DFT results

O absorbed interstitially just under the Si-terminated NbSi2(10-12) surface, the most weakly bound atom of an adsorbed layer of 4.9 O atoms/nm² (5 per cell), with the others left on the surface, most stable site up to 2.15 Å deep
functional: rev-vdW-DF2
distance between O and the closest Nb atom: 2.21 Å